formula, case, functional, quadrupole coupling eQVzz/h of ²⁷Al [MHz], net spin on the atom (in its Voronoi cell) [electrons]
aluminium nitride, "substitutional B on the Al site paired with substitutional Ga on the Al site, charge +1, spin 1/2, about C1 symmetry, nucleus: Al with 4 N at 1.87 to 1.90 Å, 1.9 Å from the atom with the most spin", DD-PBE0 on HSE06 geometries, 5.60, 0.002